Relaxed structures from a DFT study of these cases:
- MoCl5 adsorbed on a full inhibitor layer of benzoic acid (bound by PhCOOH → C7H5O2* + ½ H2; 2.0 per nm²) on bare Mo(110)
- the reaction MoCl5 → MoCl4* + Cl* at a full inhibitor layer of benzoic acid (bound by PhCOOH → C7H5O2* + ½ H2; 2.0 per nm²) on bare Mo(110)
- the reaction [C7H5O2]* + MoCl5 → Cl* + [C7H5O2]MoCl4* at a full inhibitor layer of benzoic acid (bound by PhCOOH → C7H5O2* + ½ H2; 2.0 per nm²) on bare Mo(110)
- MoCl5 adsorbed on a full inhibitor layer of benzoic acid (bound by PhCOOH → C7H5O2* + ½ H2; 2.0 per nm²), less one molecule per cell, on bare Mo(110)

They can include metastable forms and reference structures, such as a clean host or a free molecule. Learned potentials proposed many of the starting structures, and made any amorphous part.

A slab (C21H15Mo88O6), relaxed in r2SCAN+rVV10 with the first 44 atoms held:
130
Lattice="12.9631 0 0 -6.1003 11.8623 0 0 0 22.5" pbc="T T F"
Mo 6.482 0 6
Mo 9.15 0.539 6
Mo 11.819 1.078 6
Mo 1.525 1.618 6
Mo 4.194 2.157 6
Mo 6.863 2.696 6
Mo 9.532 3.235 6
Mo -0.762 3.774 6
Mo 1.906 4.314 6
Mo 4.575 4.853 6
Mo 7.244 5.392 6
Mo -3.05 5.931 6
Mo -0.381 6.47 6
Mo 2.288 7.01 6
Mo 4.957 7.549 6
Mo 7.625 8.088 6
Mo -2.669 8.627 6
Mo 0 9.166 6
Mo 2.669 9.706 6
Mo 5.338 10.245 6
Mo -4.957 10.784 6
Mo -2.288 11.323 6
Mo 0 0 8.223
Mo 2.669 0.539 8.223
Mo 5.338 1.078 8.223
Mo 8.007 1.618 8.223
Mo 10.676 2.157 8.223
Mo 0.381 2.696 8.223
Mo 3.05 3.235 8.223
Mo 5.719 3.774 8.223
Mo 8.388 4.314 8.223
Mo -1.906 4.853 8.223
Mo 0.763 5.392 8.223
Mo 3.431 5.931 8.223
Mo 6.1 6.47 8.223
Mo 8.769 7.01 8.223
Mo -1.525 7.549 8.223
Mo 1.144 8.088 8.223
Mo 3.813 8.627 8.223
Mo 6.482 9.166 8.223
Mo -3.813 9.706 8.223
Mo -1.144 10.245 8.223
Mo 1.525 10.784 8.223
Mo 4.194 11.323 8.223
Mo 9.166 0.547 10.441
Mo 1.527 1.607 10.441
Mo 4.191 2.177 10.435
Mo 4.565 4.882 10.426
Mo -0.366 6.452 10.446
Mo 2.287 7.016 10.417
Mo 7.614 8.07 10.436
Mo -2.696 8.636 10.448
Mo -0.003 9.168 10.409
Mo -2.287 11.341 10.444
Mo 6.492 0.006 10.466
Mo 11.809 1.067 10.451
Mo 6.865 2.671 10.456
Mo 9.536 3.23 10.476
Mo -0.772 3.748 10.454
Mo 1.899 4.322 10.474
Mo 7.263 5.392 10.458
Mo -3.032 5.934 10.459
Mo 4.95 7.565 10.462
Mo 2.683 9.703 10.477
Mo 5.346 10.249 10.498
Mo -4.975 10.762 10.461
Mo 2.713 0.565 12.544
Mo 1.492 10.838 12.547
Mo 3.027 3.198 12.585
Mo 5.705 3.789 12.593
Mo 8.417 4.358 12.552
Mo 0.752 5.379 12.557
Mo -1.532 7.537 12.585
Mo 3.724 8.587 12.627
Mo -3.817 9.682 12.551
Mo 0.078 0.034 12.669
Mo 5.265 1.042 12.708
Mo 7.937 1.643 12.697
Mo 10.654 2.136 12.704
Mo 0.396 2.697 12.652
Mo -1.933 4.862 12.715
Mo 3.494 5.941 12.667
Mo 6.147 6.491 12.678
Mo 8.785 6.997 12.737
Mo 1.14 8.089 12.651
Mo 6.52 9.161 12.682
Mo -1.128 10.228 12.667
Mo 4.175 11.323 12.714
O 3.876 9.84 14.435
C 4.326 3.964 14.585
C 6.647 4.804 14.617
C -2.47 6.529 14.639
C 5.154 10.175 14.635
O 5.423 1.307 14.749
O 7.561 2.061 14.695
C 6.259 2.316 14.653
O -2.077 5.26 14.723
O 9.195 6.824 14.731
C -0.059 7.295 14.694
C -1.908 8.986 14.703
O 6.078 9.273 14.728
C 0.448 9.722 14.652
C 10.458 0.693 14.797
C 0.236 1.529 14.828
C -0.826 2.504 14.809
C 5.749 3.68 14.761
C 3.816 5.315 14.838
C -1.491 7.588 14.754
C 0.909 8.35 14.83
C 5.438 11.583 14.782
C -0.042 0.124 14.894
C 10.762 2.093 14.919
H 3.652 3.133 14.854
H 7.698 4.623 14.876
C 6.172 6.161 14.856
C 4.753 6.392 14.893
C -0.951 10.04 14.858
H 0.226 6.292 15.019
H -2.94 9.18 15.005
H 1.155 10.505 14.955
H -0.604 3.509 15.146
H 9.486 0.374 15.158
H 1.212 1.854 15.172
H 6.832 6.875 15.333
H 4.429 7.346 15.29
H -1.227 10.98 15.316
H 10.045 2.755 15.386
H 2.874 5.421 15.366
H 1.841 8.166 15.351
H -5.446 11.308 15.369

A slab (C14Cl5H10Mo89O4), relaxed in r2SCAN+rVV10 with the first 44 atoms held:
122
Lattice="12.9631 0 0 -6.1003 11.8623 0 0 0 25" pbc="T T F"
Mo 6.482 0 6
Mo 9.15 0.539 6
Mo 11.819 1.078 6
Mo 1.525 1.618 6
Mo 4.194 2.157 6
Mo 6.863 2.696 6
Mo 9.532 3.235 6
Mo -0.762 3.774 6
Mo 1.906 4.314 6
Mo 4.575 4.853 6
Mo 7.244 5.392 6
Mo -3.05 5.931 6
Mo -0.381 6.47 6
Mo 2.288 7.01 6
Mo 4.957 7.549 6
Mo 7.625 8.088 6
Mo -2.669 8.627 6
Mo 0 9.166 6
Mo 2.669 9.706 6
Mo 5.338 10.245 6
Mo -4.957 10.784 6
Mo -2.288 11.323 6
Mo 0 0 8.223
Mo 2.669 0.539 8.223
Mo 5.338 1.078 8.223
Mo 8.007 1.618 8.223
Mo 10.676 2.157 8.223
Mo 0.381 2.696 8.223
Mo 3.05 3.235 8.223
Mo 5.719 3.774 8.223
Mo 8.388 4.314 8.223
Mo -1.906 4.853 8.223
Mo 0.763 5.392 8.223
Mo 3.431 5.931 8.223
Mo 6.1 6.47 8.223
Mo 8.769 7.01 8.223
Mo -1.525 7.549 8.223
Mo 1.144 8.088 8.223
Mo 3.813 8.627 8.223
Mo 6.482 9.166 8.223
Mo -3.813 9.706 8.223
Mo -1.144 10.245 8.223
Mo 1.525 10.784 8.223
Mo 4.194 11.323 8.223
Mo 9.13 0.579 10.437
Mo 11.82 1.08 10.43
Mo 4.204 2.158 10.441
Mo -0.757 3.746 10.426
Mo 4.562 4.869 10.405
Mo -3.03 5.934 10.441
Mo -0.343 6.444 10.415
Mo 2.292 7.01 10.43
Mo 0.013 9.15 10.434
Mo 1.542 1.606 10.452
Mo 6.87 2.7 10.492
Mo 9.523 3.254 10.488
Mo 1.906 4.299 10.474
Mo 7.24 5.39 10.467
Mo 4.944 7.566 10.478
Mo 7.624 8.104 10.476
Mo -2.689 8.628 10.47
Mo 2.67 9.715 10.479
Mo 5.328 10.263 10.473
Mo -4.975 10.771 10.452
Mo -2.303 11.298 10.469
Mo 0.369 11.855 10.468
Mo 2.739 0.555 12.544
Mo 0.722 5.355 12.511
Mo 5.33 1.01 12.632
Mo 7.931 1.699 12.65
Mo 3.037 3.216 12.649
Mo 5.673 3.805 12.602
Mo -1.908 4.863 12.578
Mo 6.1 6.438 12.616
Mo -1.424 7.5 12.553
Mo 1.176 8.084 12.631
Mo 3.797 8.531 12.606
Mo -1.128 10.249 12.638
Mo 1.485 10.72 12.597
Mo 4.139 11.41 12.619
Mo -6.083 11.857 12.628
Mo 10.705 2.167 12.663
Mo 0.39 2.635 12.679
Mo 8.455 4.331 12.675
Mo 3.436 5.929 12.691
Mo 8.824 7.003 12.667
Mo 6.438 9.184 12.681
Mo -3.853 9.695 12.743
O 2.999 10.479 14.314
O 7.987 3.058 14.444
O 4.882 9.204 14.417
O 6.438 1.43 14.464
C 6.681 2.748 14.512
C 4.306 10.397 14.574
C 4.28 3.392 14.715
C 6.043 5.144 14.725
Cl 9.819 5.59 14.737
Mo -2.641 8.138 14.652
C 10.28 0.951 14.815
C 0.178 1.177 14.818
C -0.658 2.353 14.809
C 5.689 3.737 14.793
C 3.269 4.417 14.841
C 5.014 6.148 14.817
Cl -0.07 7.513 14.777
Cl 7.877 8.475 14.811
Cl -2.477 10.606 14.784
C 5.003 11.62 14.796
C 6.457 11.715 14.833
C 10.875 2.234 14.92
C 3.631 5.798 14.948
H 4.026 2.384 15.028
H 9.246 0.844 15.119
H 7.038 5.408 15.065
H 1.179 1.276 15.22
H -0.232 3.294 15.155
H 2.3 4.128 15.231
H 5.296 7.138 15.159
H 10.296 3.042 15.342
H 7.004 10.936 15.349
H 2.951 6.492 15.425
Cl -2.585 7.959 17.039

A slab (C14Cl5H10Mo89O4), relaxed in r2SCAN+rVV10 with the first 44 atoms held:
122
Lattice="12.9631 0 0 -6.1003 11.8623 0 0 0 25" pbc="T T F"
Mo 6.482 0 6
Mo 9.15 0.539 6
Mo 11.819 1.078 6
Mo 1.525 1.618 6
Mo 4.194 2.157 6
Mo 6.863 2.696 6
Mo 9.532 3.235 6
Mo -0.762 3.774 6
Mo 1.906 4.314 6
Mo 4.575 4.853 6
Mo 7.244 5.392 6
Mo -3.05 5.931 6
Mo -0.381 6.47 6
Mo 2.288 7.01 6
Mo 4.957 7.549 6
Mo 7.625 8.088 6
Mo -2.669 8.627 6
Mo 0 9.166 6
Mo 2.669 9.706 6
Mo 5.338 10.245 6
Mo -4.957 10.784 6
Mo -2.288 11.323 6
Mo 0 0 8.223
Mo 2.669 0.539 8.223
Mo 5.338 1.078 8.223
Mo 8.007 1.618 8.223
Mo 10.676 2.157 8.223
Mo 0.381 2.696 8.223
Mo 3.05 3.235 8.223
Mo 5.719 3.774 8.223
Mo 8.388 4.314 8.223
Mo -1.906 4.853 8.223
Mo 0.763 5.392 8.223
Mo 3.431 5.931 8.223
Mo 6.1 6.47 8.223
Mo 8.769 7.01 8.223
Mo -1.525 7.549 8.223
Mo 1.144 8.088 8.223
Mo 3.813 8.627 8.223
Mo 6.482 9.166 8.223
Mo -3.813 9.706 8.223
Mo -1.144 10.245 8.223
Mo 1.525 10.784 8.223
Mo 4.194 11.323 8.223
Mo 6.496 0.019 10.444
Mo 11.805 1.077 10.44
Mo 1.531 1.619 10.443
Mo 4.197 2.161 10.441
Mo 4.553 4.872 10.405
Mo -0.349 6.442 10.423
Mo 2.28 7.002 10.426
Mo -2.308 11.321 10.447
Mo 9.166 0.559 10.451
Mo 6.866 2.693 10.48
Mo 9.51 3.237 10.478
Mo -0.77 3.758 10.46
Mo 1.912 4.306 10.455
Mo 7.246 5.393 10.459
Mo -3.03 5.926 10.457
Mo 4.95 7.559 10.458
Mo 7.646 8.094 10.474
Mo -2.678 8.64 10.471
Mo -0.011 9.145 10.45
Mo 2.677 9.714 10.459
Mo 5.35 10.254 10.477
Mo -4.971 10.784 10.463
Mo 1.534 10.86 12.516
Mo 0.047 0.014 12.647
Mo 2.777 0.508 12.568
Mo 5.339 1.054 12.613
Mo 0.419 2.656 12.634
Mo 3.031 3.224 12.633
Mo 5.669 3.829 12.578
Mo -1.958 4.805 12.608
Mo 0.73 5.433 12.561
Mo 6.088 6.477 12.621
Mo 8.729 6.952 12.637
Mo -1.477 7.481 12.624
Mo 1.16 8.126 12.61
Mo 3.711 8.611 12.583
Mo 6.454 9.152 12.633
Mo -1.108 10.246 12.618
Mo 7.941 1.659 12.688
Mo 10.693 2.131 12.695
Mo 8.472 4.373 12.661
Mo 3.393 5.959 12.697
Mo 4.181 11.324 12.696
Mo -3.764 9.674 12.777
O 7.988 3.136 14.433
O 3.818 9.847 14.413
O 6.457 1.49 14.46
C 6.685 2.811 14.509
Cl -0.876 5.888 14.579
Cl 0.584 9.67 14.612
C 5.096 10.151 14.622
C 4.268 3.397 14.726
C 5.989 5.193 14.686
Mo -1.913 8.814 14.651
O 6 9.235 14.698
C 10.477 0.699 14.794
C 0.295 1.426 14.809
C -0.732 2.438 14.794
C 5.67 3.778 14.777
C 3.244 4.402 14.85
C 4.937 6.184 14.783
C 5.423 11.552 14.757
C 12.919 0.037 14.867
C 10.843 2.081 14.919
C 3.567 5.793 14.946
Cl 8.733 8.142 14.879
Cl -2.908 11.161 14.867
H 4.039 2.386 15.049
H 6.982 5.479 15.016
H -0.46 3.428 15.138
H 5.213 7.179 15.12
H 9.499 0.406 15.161
H 1.281 1.703 15.165
H 2.273 4.097 15.22
H -5.474 11.187 15.329
H 10.148 2.772 15.377
H 2.872 6.471 15.423
Cl -1.449 8.468 16.956

A slab (C14Cl5H10Mo89O4), relaxed in r2SCAN+rVV10 with the first 44 atoms held:
122
Lattice="12.9631 0 0 -6.1003 11.8623 0 0 0 25" pbc="T T F"
Mo 6.482 0 6
Mo 9.15 0.539 6
Mo 11.819 1.078 6
Mo 1.525 1.618 6
Mo 4.194 2.157 6
Mo 6.863 2.696 6
Mo 9.532 3.235 6
Mo -0.762 3.774 6
Mo 1.906 4.314 6
Mo 4.575 4.853 6
Mo 7.244 5.392 6
Mo -3.05 5.931 6
Mo -0.381 6.47 6
Mo 2.288 7.01 6
Mo 4.957 7.549 6
Mo 7.625 8.088 6
Mo -2.669 8.627 6
Mo 0 9.166 6
Mo 2.669 9.706 6
Mo 5.338 10.245 6
Mo -4.957 10.784 6
Mo -2.288 11.323 6
Mo 0 0 8.223
Mo 2.669 0.539 8.223
Mo 5.338 1.078 8.223
Mo 8.007 1.618 8.223
Mo 10.676 2.157 8.223
Mo 0.381 2.696 8.223
Mo 3.05 3.235 8.223
Mo 5.719 3.774 8.223
Mo 8.388 4.314 8.223
Mo -1.906 4.853 8.223
Mo 0.763 5.392 8.223
Mo 3.431 5.931 8.223
Mo 6.1 6.47 8.223
Mo 8.769 7.01 8.223
Mo -1.525 7.549 8.223
Mo 1.144 8.088 8.223
Mo 3.813 8.627 8.223
Mo 6.482 9.166 8.223
Mo -3.813 9.706 8.223
Mo -1.144 10.245 8.223
Mo 1.525 10.784 8.223
Mo 4.194 11.323 8.223
Mo 6.473 0.006 10.429
Mo 9.139 0.538 10.432
Mo 11.817 1.078 10.423
Mo 4.191 2.165 10.44
Mo -0.762 3.743 10.442
Mo 4.569 4.871 10.441
Mo -0.362 6.451 10.432
Mo 5.346 10.231 10.433
Mo -4.961 10.786 10.421
Mo 1.536 1.615 10.477
Mo 6.854 2.679 10.469
Mo 9.509 3.24 10.475
Mo 1.897 4.329 10.454
Mo 7.244 5.381 10.482
Mo -3.036 5.912 10.451
Mo 2.307 7.033 10.458
Mo 4.952 7.537 10.472
Mo 7.618 8.089 10.46
Mo -2.683 8.621 10.46
Mo 0.018 9.175 10.469
Mo 2.677 9.714 10.47
Mo -2.28 11.328 10.476
Mo 0.707 5.361 12.534
Mo 2.708 0.572 12.581
Mo 8.005 1.606 12.573
Mo 0.389 2.701 12.607
Mo 5.667 3.816 12.556
Mo -1.916 4.846 12.606
Mo 8.782 7.011 12.634
Mo -1.484 7.511 12.606
Mo 1.118 8.106 12.603
Mo 6.505 9.157 12.564
Mo -3.809 9.695 12.644
Mo -1.129 10.309 12.597
Mo 4.19 11.313 12.586
Mo 5.344 1.06 12.713
Mo 10.713 2.121 12.666
Mo 3.012 3.226 12.69
Mo 8.387 4.257 12.687
Mo 3.392 5.945 12.67
Mo 6.062 6.477 12.72
Mo 3.757 8.657 12.714
Mo 1.501 10.779 12.745
Mo 6.853 11.85 12.651
O 7.526 2.871 14.366
C -0.677 1.605 14.65
C 6.207 2.631 14.58
Mo -2.94 8.101 14.639
C 3.233 10.311 14.644
C 9.922 0.894 14.741
O 5.811 1.389 14.697
C 5.736 5.081 14.731
Cl 9.676 5.424 14.689
Cl 7.402 7.925 14.717
O 3.611 9.037 14.718
O 1.942 10.626 14.716
C 5.645 11.055 14.743
C 12.726 0.229 14.845
C 5.285 3.703 14.781
C 4.753 6.142 14.801
Cl -0.351 7.95 14.842
Cl -2.652 10.593 14.75
C 4.225 11.362 14.767
C 10.89 1.939 14.865
C 3.856 3.411 14.893
C 3.351 5.849 14.922
H 0.046 2.379 14.95
C 2.936 4.485 14.96
H 8.903 1.104 15.052
H 6.721 5.273 15.142
H 5.917 10.059 15.073
H 5.052 7.1 15.206
H 0.702 0.026 15.347
H 3.575 2.445 15.296
H 10.617 2.87 15.346
H 1.923 4.281 15.286
H 2.704 6.615 15.332
Cl -3.075 7.87 17.009

A slab (C14H10Mo88O4), relaxed in r2SCAN+rVV10 with the first 44 atoms held:
116
Lattice="12.9631 0 0 -6.1003 11.8623 0 0 0 22.5" pbc="T T F"
Mo 6.482 0 6
Mo 9.15 0.539 6
Mo 11.819 1.078 6
Mo 1.525 1.618 6
Mo 4.194 2.157 6
Mo 6.863 2.696 6
Mo 9.532 3.235 6
Mo -0.762 3.774 6
Mo 1.906 4.314 6
Mo 4.575 4.853 6
Mo 7.244 5.392 6
Mo -3.05 5.931 6
Mo -0.381 6.47 6
Mo 2.288 7.01 6
Mo 4.957 7.549 6
Mo 7.625 8.088 6
Mo -2.669 8.627 6
Mo 0 9.166 6
Mo 2.669 9.706 6
Mo 5.338 10.245 6
Mo -4.957 10.784 6
Mo -2.288 11.323 6
Mo 0 0 8.223
Mo 2.669 0.539 8.223
Mo 5.338 1.078 8.223
Mo 8.007 1.618 8.223
Mo 10.676 2.157 8.223
Mo 0.381 2.696 8.223
Mo 3.05 3.235 8.223
Mo 5.719 3.774 8.223
Mo 8.388 4.314 8.223
Mo -1.906 4.853 8.223
Mo 0.763 5.392 8.223
Mo 3.431 5.931 8.223
Mo 6.1 6.47 8.223
Mo 8.769 7.01 8.223
Mo -1.525 7.549 8.223
Mo 1.144 8.088 8.223
Mo 3.813 8.627 8.223
Mo 6.482 9.166 8.223
Mo -3.813 9.706 8.223
Mo -1.144 10.245 8.223
Mo 1.525 10.784 8.223
Mo 4.194 11.323 8.223
Mo 11.815 1.072 10.444
Mo 1.534 1.617 10.44
Mo 4.203 2.161 10.449
Mo -0.769 3.762 10.446
Mo 4.551 4.877 10.405
Mo -0.376 6.467 10.444
Mo 2.284 7.02 10.433
Mo 7.628 8.071 10.428
Mo -0.005 9.16 10.442
Mo -2.288 11.33 10.446
Mo 6.487 0.005 10.476
Mo 9.168 0.56 10.465
Mo 6.869 2.686 10.489
Mo 9.521 3.229 10.493
Mo 1.905 4.32 10.452
Mo 7.245 5.379 10.466
Mo -3.042 5.925 10.453
Mo 4.955 7.561 10.486
Mo -2.68 8.626 10.456
Mo 2.684 9.718 10.471
Mo 5.353 10.254 10.494
Mo -4.97 10.769 10.454
Mo 2.737 0.54 12.549
Mo 0.726 5.418 12.546
Mo 1.48 10.781 12.522
Mo 0.4 2.703 12.631
Mo 3.038 3.239 12.63
Mo 5.676 3.801 12.582
Mo -1.897 4.897 12.58
Mo 6.134 6.494 12.618
Mo 8.789 6.972 12.577
Mo -1.521 7.559 12.591
Mo 1.114 8.076 12.585
Mo 3.688 8.614 12.608
Mo -3.8 9.687 12.564
Mo -1.147 10.226 12.598
Mo 0.084 0.027 12.666
Mo 5.299 0.983 12.667
Mo 7.93 1.65 12.681
Mo 10.7 2.135 12.694
Mo 8.492 4.357 12.65
Mo 3.431 5.962 12.72
Mo 6.544 9.127 12.694
Mo 4.202 11.32 12.699
O 8.026 3.113 14.432
O 3.889 9.863 14.419
O 6.479 1.475 14.462
C 6.719 2.798 14.488
C 5.165 10.18 14.631
C 4.31 3.395 14.716
C 6.036 5.182 14.675
O 6.078 9.269 14.732
C 10.496 0.709 14.79
C 0.288 1.516 14.815
C -0.766 2.501 14.801
C 5.71 3.772 14.772
C 3.286 4.405 14.835
C 4.991 6.18 14.782
C 5.467 11.586 14.769
C -0.01 0.114 14.884
C 10.82 2.101 14.917
H 4.078 2.386 15.04
H 7.036 5.463 14.989
C 3.62 5.793 14.954
H -0.526 3.504 15.137
H 5.273 7.172 15.123
H 9.523 0.393 15.151
H 1.268 1.823 15.166
H 2.314 4.102 15.209
H 10.1 2.769 15.367
H 2.933 6.469 15.444
H -5.419 11.288 15.353

A slab (C14Cl5H10Mo89O4, net moment 0.8 μB), relaxed in r2SCAN+rVV10 with the first 44 atoms held:
122
Lattice="12.9631 0 0 -6.1003 11.8623 0 0 0 25" pbc="T T F"
Mo 6.482 0 6
Mo 9.15 0.539 6
Mo 11.819 1.078 6
Mo 1.525 1.618 6
Mo 4.194 2.157 6
Mo 6.863 2.696 6
Mo 9.532 3.235 6
Mo -0.762 3.774 6
Mo 1.906 4.314 6
Mo 4.575 4.853 6
Mo 7.244 5.392 6
Mo -3.05 5.931 6
Mo -0.381 6.47 6
Mo 2.288 7.01 6
Mo 4.957 7.549 6
Mo 7.625 8.088 6
Mo -2.669 8.627 6
Mo 0 9.166 6
Mo 2.669 9.706 6
Mo 5.338 10.245 6
Mo -4.957 10.784 6
Mo -2.288 11.323 6
Mo 0 0 8.223
Mo 2.669 0.539 8.223
Mo 5.338 1.078 8.223
Mo 8.007 1.618 8.223
Mo 10.676 2.157 8.223
Mo 0.381 2.696 8.223
Mo 3.05 3.235 8.223
Mo 5.719 3.774 8.223
Mo 8.388 4.314 8.223
Mo -1.906 4.853 8.223
Mo 0.763 5.392 8.223
Mo 3.431 5.931 8.223
Mo 6.1 6.47 8.223
Mo 8.769 7.01 8.223
Mo -1.525 7.549 8.223
Mo 1.144 8.088 8.223
Mo 3.813 8.627 8.223
Mo 6.482 9.166 8.223
Mo -3.813 9.706 8.223
Mo -1.144 10.245 8.223
Mo 1.525 10.784 8.223
Mo 4.194 11.323 8.223
Mo 11.811 1.074 10.443
Mo 1.543 1.612 10.448
Mo 4.213 2.167 10.443
Mo 4.553 4.874 10.406
Mo 9.916 5.911 10.439
Mo -0.355 6.463 10.44
Mo 2.285 7.015 10.437
Mo 7.636 8.073 10.442
Mo -0.018 9.147 10.44
Mo -4.972 10.778 10.442
Mo -2.293 11.336 10.443
Mo 6.479 0.005 10.485
Mo 9.168 0.555 10.462
Mo 6.868 2.683 10.493
Mo 9.52 3.231 10.478
Mo -0.765 3.76 10.457
Mo 1.91 4.319 10.454
Mo 7.25 5.386 10.463
Mo 4.955 7.56 10.465
Mo -2.681 8.644 10.451
Mo 2.671 9.706 10.479
Mo 5.35 10.253 10.478
Mo 2.73 0.547 12.514
Mo 1.511 10.813 12.505
Mo 0.422 2.678 12.624
Mo 3.039 3.246 12.637
Mo 5.669 3.809 12.585
Mo -1.955 4.832 12.604
Mo 0.731 5.432 12.559
Mo 6.119 6.484 12.62
Mo 8.745 6.967 12.621
Mo -1.476 7.495 12.58
Mo 3.741 8.617 12.589
Mo 6.505 9.139 12.637
Mo -3.801 9.67 12.608
Mo 0.078 0.009 12.658
Mo 5.333 1.027 12.682
Mo 7.962 1.664 12.686
Mo 10.708 2.127 12.705
Mo 8.493 4.371 12.659
Mo 3.423 5.959 12.689
Mo 1.139 8.144 12.713
Mo -1.191 10.244 12.676
Mo 4.205 11.329 12.698
O 8.053 3.192 14.442
O 3.932 9.849 14.406
O 6.535 1.54 14.464
C 6.754 2.862 14.505
Cl -0.876 5.922 14.646
C 5.21 10.152 14.617
C 4.331 3.39 14.732
C 6.005 5.23 14.678
O 6.115 9.236 14.702
C 10.557 0.687 14.798
C 0.362 1.458 14.808
C -0.68 2.457 14.797
C 5.721 3.809 14.779
C 3.281 4.372 14.839
C 4.93 6.197 14.784
Cl -3.66 8.35 14.758
Mo -1.063 8.595 14.829
C 5.522 11.555 14.761
C 0.049 0.063 14.877
C 10.899 2.076 14.926
C 3.573 5.771 14.938
H 6.993 5.537 15.008
H 4.128 2.381 15.074
H 5.184 7.194 15.13
Cl 1.325 8.568 15.143
Cl -1.146 10.987 15.09
H 9.59 0.376 15.18
H 1.346 1.754 15.156
H -0.422 3.446 15.153
H 2.317 4.05 15.218
H -5.364 11.221 15.328
H 10.199 2.749 15.403
H 2.856 6.43 15.41
Cl -1.45 8.17 17.15
